DFT results

[r2SCAN+rVV10] alpha-cristobalite SiO2 (101) surface carrying 4.9 × 10¹⁴ single silanols/cm², band of the wag of CH2 bonded to C and Si (one mode per cell) at the reacting site after the step O-H* + Si(nPr)Cl3 → O-Si(nPr)Cl2* + HCl, supercell cross-section 1.6 nm² (remark: not checked against measurements; the product may have lower forms): integrated IR absorption intensity per cell, polarised along the surface normal = 3.7 km/mol
[rev-vdW-DF2] hydroxylated α-Al2O3(0001) surface with 15.3 bridging OH groups per nm², band of the bend of OH bonded to two Al (the 3rd highest in wavenumber of 3 such; one mode per cell) at the reacting site before the step O-H* + Hf(MeCp)2Me(OMe) → O-Hf(MeCp)2(OMe)* + CH4, supercell cross-section 1.4 nm² (remark: not checked against measurements; less sure, as it couples to atoms that were held): integrated IR absorption intensity per cell, polarised along the surface normal = 2.4 km/mol
[rev-vdW-DF2] (0001) surface of β-Si3N4 bearing 6.0 NH2 and 6.0 NH per square nanometer, band of the antisymmetric C-H stretch of CH3 bonded to N (2 modes per cell) at the reacting site after the step N-H* + SiMe2(NMe2)2 → N-SiMe2(NMe2)* + HNMe2, supercell cross-section 1.5 nm² (remark: not checked against measurements; the product may have lower forms): integrated IR absorption intensity per cell, polarised along the surface normal = 4.6 km/mol
[rev-vdW-DF2] hydroxylated MgO(111), with 13.1 bridging OH per nm², band of the bend of OH bonded to three Mg and Mo (the higher in wavenumber of 2 such; one mode per cell) at the reacting site after the step O-H* + MoO2Cl2 → O-MoO2Cl* + HCl, supercell cross-section 0.9 nm² (remark: not checked against measurements; the product may have lower forms): integrated IR absorption intensity per cell, polarised along the surface normal = 100 km/mol
[rev-vdW-DF2] Si0.5Ge0.5(100)-(2×1) with the single dangling bond of every dimer atom passivated by H, band of the Ge-H stretch of GeH bonded to three Si (one mode per cell) at the reacting site before the step Si-H* + MoO2Cl2 → Si-MoO2Cl* + HCl, supercell cross-section 1.2 nm² (remark: not checked against measurements; one random arrangement of the alloy): integrated IR absorption intensity per cell, polarised along the surface normal = 31 km/mol
[r2SCAN+rVV10] otherwise hydrogen-covered silicon (111) face, band of the rock of PH2 bonded to Si (one mode per cell) at the reacting site after the step PH3(g) → PH2* + H* (at two neighbouring top atoms (bare Si and bare Si)), supercell cross-section 1.2 nm² (remark: not checked against measurements; this method's intensities are noisy on Si and Ge, and weak ones by twofold or more; the product may have lower forms): integrated IR absorption intensity per cell, polarised along the surface normal = 0.0 km/mol
[rev-vdW-DF2] adsorbate-free (-111) face of monoclinic-phase HfO2, band of the antisymmetric C-H stretch of CH3 bonded to Si (6 modes per cell) at the reacting site after the step SiMe3(NMe2) → SiMe3* + NMe2*, supercell cross-section 1.3 nm² (remark: not checked against measurements; the product may have lower forms): integrated IR absorption intensity per cell, polarised along the surface normal = 21 km/mol
[PBEsol] otherwise H-covered Ge(110), band of the scissor of AsH2 bonded to Ge (one mode per cell) at the reacting site after the step AsH3(g) → AsH2* + H* (at two bonded surface atoms (bare Ge and bare Ge)), 1.4 nm² cell (remark: not checked against measurements; the product may have lower forms): integrated IR absorption intensity per cell, polarised along the surface normal = 0.1 km/mol
[PBEsol] otherwise clean GaN(10-10), band of the bend of GaH bonded to three N (mixed with the skeletal bend at NH bonded to three Ga; one mode per cell) at the reacting site before the step H* + H* → H2(g) (at two bonded surface atoms (Ga-H and N-H)), supercell cross-section 1.3 nm² (remark: not checked against measurements; rough, from few k-points): in-plane IR intensity per cell (x + y) = 8.6 km/mol
[rev-vdW-DF2] clean (0001) surface of ruthenium, band of the symmetric N-C stretch of CH3 bonded to N (mixed with the rock of CH3 bonded to N; one mode per cell) at the reacting site before the step NMe2* + H* → HNMe2 (earlier: HNMe2 dissociates at a bond to H), supercell cross-section 1.0 nm² (remark: not checked against measurements): integrated IR absorption intensity per cell, polarised along the surface normal = 5.1 km/mol
[PBEsol] AlN(10-10), with one NH2 on each top Al and one H on each top N, band of the rock of NH2 bonded to Al (3 modes per cell) at the reacting site after the step N-H* + MoO2Cl2 → N-MoO2Cl* + HCl, 0.9 nm² cell (remark: not checked against measurements; the product may have lower forms; less sure, as it couples to atoms that were held): integrated IR absorption intensity per cell, polarised along the surface normal = 1.8 km/mol